PBE+D3(BJ) gives Ga2Sb2Se3Te3 (space group Cm) an average distance from the Ga site to its 3 nearest neighbors of 2.571 Å.